- cubic Ta3NbFe12 (Im-3m, #229): DFT-PBEsol volume 12 Å³/atom
- Ti3Fe2Ga (P4/mmm): DFT-PBEsol volume 13 Å³/atom
- tetragonal PdNi2Si2 (P4/mbm, #127): DFT-r2SCAN volume 12 Å³/atom
- Sc3NiIn2 (P4/mmm): DFT-r2SCAN volume 20 Å³/atom
- tetragonal TiRu2Ni (P4/mmm, #123): DFT-HSE06 volume 13 Å³/atom
- orthorhombic Ti2VGe6 (C222, #21): DFT-PBEsol volume 15 Å³/atom
- trigonal RuPt2O6 (P-31m, #162): r2SCAN+rVV10 volume 11 Å³/atom
- orthorhombic LaYCu2Hf4N8 (Amm2, #38): DFT-PBEsol volume 12 Å³/atom
- SbH4Br (P4/nmm): vdW-DF-C09 volume 14 Å³/atom
- CsVN2 (I41/amd): OFR2 volume 18 Å³/atom
- hexagonal Mg6ZnGa2 (P-62m, #189): SevenNet-0 (machine-learned potential) volume 20 Å³/atom
- trigonal CaSnTeO6 (P312, #149): DFT-HSE06 volume 13 Å³/atom